Simulation summary

| Compound | Functional | Remark | Result |
|---|---|---|---|
| H_i defect in amorphous Ga-Zn oxide, cation ratio Ga:Zn = 1:5 | HISS | a learned potential made the glass; not checked against measurements; leaves out levels buried in the valence band; some of its traps are shallow in r2SCAN, and may ionise in a larger cell | standard deviation over sites of the filled Kohn-Sham defect level (charge -1, as a hydroxyl beside two trapped electrons) 0.53 eV |
| single H trapped at an O vacancy in amorphous In–Ga–O with an In:Ga cation ratio of 1:1 | HISS | a learned potential made the glass; not checked against measurements; leaves out levels buried in the valence band; some of its traps are shallow in r2SCAN, and may ionise in a larger cell | site-to-site spread (SD) of the occupied defect Kohn-Sham eigenvalue, charge state -1 0.56 eV |
| hydrogen interstitial (H_i) in a-In-Ga-Zn-O with In:Ga:Zn = 1:1:4 | HSE | a learned potential made the glass; not checked against measurements; leaves out levels buried in the valence band; some of its traps are shallow in r2SCAN, and may ionise in a larger cell | standard deviation over sites of the filled Kohn-Sham defect level (charge -1, as a hydroxyl beside two trapped electrons) 0.50 eV |
| H_i defect in amorphous In-Ga oxide, cation ratio In:Ga = 1:2 | HSE06 (relaxed in HSE06) | a learned potential made the glass; not checked against measurements; leaves out levels buried in the valence band; some of its traps are shallow in r2SCAN, and may ionise in a larger cell | standard deviation over sites of the filled Kohn-Sham defect level (charge -1, as a hydroxyl beside two trapped electrons) 0.37 eV |
| H_i defect in amorphous In-Ga oxide, cation ratio In:Ga = 2:1 | r²SCAN | a learned potential made the glass; not checked against measurements; leaves out levels buried in the valence band; some of its traps are shallow in r2SCAN, and may ionise in a larger cell | standard deviation over sites of the filled Kohn-Sham defect level (charge -1, as a hydroxyl beside two trapped electrons) 0.31 eV |
| an O vacancy holding one H in amorphous Ga2O3 | DD-PBE0 | a learned potential made the glass; not checked against measurements; leaves out levels buried in the valence band | site-to-site spread (SD) of the occupied defect Kohn-Sham eigenvalue, charge state -1 0.57 eV |
| hydrogen interstitial (H_i) in a-In-Ga-Zn-O with In:Ga:Zn = 5:1:3 | r²SCAN | a learned potential made the glass; not checked against measurements; leaves out levels buried in the valence band; some of its traps are shallow in r2SCAN, and may ionise in a larger cell | standard deviation over sites of the filled Kohn-Sham defect level (charge -1, as a hydroxyl beside two trapped electrons) 0.25 eV |
| substitutional hydrogen on an oxygen site, H_O, in amorphous indium gallium zinc oxide (In:Ga:Zn = 2:1:2) | r²SCAN | a learned potential made the glass; not checked against measurements; leaves out levels buried in the valence band; some of its traps are shallow in r2SCAN, and may ionise in a larger cell | site-to-site spread (SD) of the occupied defect Kohn-Sham eigenvalue, charge state -1 0.25 eV |
| interstitial H in amorphous In-Ga-Zn oxide (In:Ga:Zn = 1:4:1) | HISS | a learned potential made the glass; not checked against measurements; leaves out levels buried in the valence band; some of its traps are shallow in r2SCAN, and may ionise in a larger cell | standard deviation over sites of the filled Kohn-Sham defect level (charge -1, as a hydroxyl beside two trapped electrons) 0.45 eV |
| H_i defect in amorphous In-Zn oxide, cation ratio In:Zn = 1:5 | HISS | a learned potential made the glass; not checked against measurements; leaves out levels buried in the valence band; some of its traps are shallow in r2SCAN, and may ionise in a larger cell | standard deviation over sites of the filled Kohn-Sham defect level (charge -1, as a hydroxyl beside two trapped electrons) 0.46 eV |
| hydrogen interstitial (H_i) in a-In-Ga-Zn-O with In:Ga:Zn = 2:1:3 | HSE06 (relaxed in HSE06) | a learned potential made the glass; not checked against measurements; leaves out levels buried in the valence band; some of its traps are shallow in r2SCAN, and may ionise in a larger cell | standard deviation over sites of the filled Kohn-Sham defect level (charge -1, as a hydroxyl beside two trapped electrons) 0.37 eV |
| oxygen vacancy in amorphous indium–gallium oxide (In:Ga atomic ratio 3:1) | DD-PBE0 | a learned potential made the glass; may be too deep; leaves out levels buried in the valence band; some of its traps are shallow in r2SCAN, and may ionise in a larger cell | site-to-site spread (SD) of the occupied defect Kohn-Sham eigenvalue, charge state 0 0.36 eV |
| oxygen vacancy in amorphous indium–zinc oxide (In:Zn atomic ratio 1:2) | HSE06 (relaxed in HSE06) | a learned potential made the glass; probably too shallow; leaves out levels buried in the valence band; some of its traps are shallow in r2SCAN, and may ionise in a larger cell | site-to-site spread (SD) of the occupied defect Kohn-Sham eigenvalue, charge state 0 0.30 eV |
| hydrogen interstitial (H_i) in a-In-Ga-Zn-O with In:Ga:Zn = 1:3:2 | HSE | a learned potential made the glass; not checked against measurements; leaves out levels buried in the valence band; some of its traps are shallow in r2SCAN, and may ionise in a larger cell | standard deviation over sites of the filled Kohn-Sham defect level (charge -1, as a hydroxyl beside two trapped electrons) 0.48 eV |
| interstitial H in amorphous InGaZnO4 of low density (4.75 g/cm³) | r²SCAN | a learned potential made the glass; not checked against measurements; leaves out levels buried in the valence band; some of its traps are shallow in r2SCAN, and may ionise in a larger cell | standard deviation over sites of the filled Kohn-Sham defect level (charge -1, as a hydroxyl beside two trapped electrons) 0.33 eV |
| hydrogen interstitial (H_i) in a-In-Ga-Zn-O with In:Ga:Zn = 10:1:1 | HSE | a learned potential made the glass; not checked against measurements; leaves out levels buried in the valence band; some of its traps are shallow in r2SCAN, and may ionise in a larger cell | standard deviation over sites of the filled Kohn-Sham defect level (charge -1, as a hydroxyl beside two trapped electrons) 0.37 eV |
| hydrogen interstitial (H_i) in a-In-Ga-Zn-O with In:Ga:Zn = 5:1:6 | HSE06 (relaxed in HSE06) | a learned potential made the glass; not checked against measurements; leaves out levels buried in the valence band; some of its traps are shallow in r2SCAN, and may ionise in a larger cell | standard deviation over sites of the filled Kohn-Sham defect level (charge -1, as a hydroxyl beside two trapped electrons) 0.26 eV |
| substitutional hydrogen on an oxygen site, H_O, in amorphous indium gallium zinc oxide (In:Ga:Zn = 1:3:6) | HSE06 (relaxed in HSE06) | a learned potential made the glass; not checked against measurements; leaves out levels buried in the valence band; some of its traps are shallow in r2SCAN, and may ionise in a larger cell | site-to-site spread (SD) of the occupied defect Kohn-Sham eigenvalue, charge state -1 0.41 eV |
| H_i defect in amorphous In-Ga oxide, cation ratio In:Ga = 1:5 | DD-PBE0 | a learned potential made the glass; not checked against measurements; leaves out levels buried in the valence band; some of its traps are shallow in r2SCAN, and may ionise in a larger cell | standard deviation over sites of the filled Kohn-Sham defect level (charge -1, as a hydroxyl beside two trapped electrons) 0.37 eV |